Computed values

We ran GGA-PBEsol on ordered Sn0.25Ge0.25Si0.5O2 [Cmmm] and found that its mean electron effective mass is 0.30 electron masses. We ran vdW-DF3-opt1 on RbAlBr5Cl [P1] (remark: doubtful) and found that its mean electron effective mass is 1.23 electron masses. We ran LAK on Sn2Bi2STe4 [P-3m1] and found that its mean electron effective mass is 0.15 electron masses. We ran GGA-PBEsol on the zirconium iridium phosphide ZrIrP [F-43m] and found that its mean electron effective mass is 0.20 electron masses. When the silver lead chloride AgPbCl3 [Pm] is calculated with r²SCAN, the mean electron effective mass is 0.85 electron masses. We ran GGA-PBEsol on AcBr2I [Cmcm] and found that its mean electron effective mass is 0.56 electron masses. When CsSiH2 [C2] is calculated with optB88-vdW, the mean electron effective mass is 0.49 electron masses. We ran GGA-PBEsol on the sodium silver telluride NaAgTe [F-43m] and found that its mean electron effective mass is 0.06 electron masses. When the potassium gold chloride KAuCl2 [P6_3/mmc] is calculated with GGA-PBEsol, the mean electron effective mass is 0.71 electron masses. When MgZnHfTiN4 [P2/m] is calculated with GGA-PBEsol (remark: doubtful), the mean electron effective mass is 0.50 electron masses. We ran vdW-DF3-opt2 on BaPdTe2O6 [C2/c] (remark: doubtful) and found that its mean electron effective mass is 3.96 electron masses. We ran GGA-PBEsol on ordered K0.5Rb0.5Te0.5Se0.5 [P3m1] (remark: doubtful: the gap is so narrow that the bands may be inverted) and found that its mean electron effective mass is 0.21 electron masses.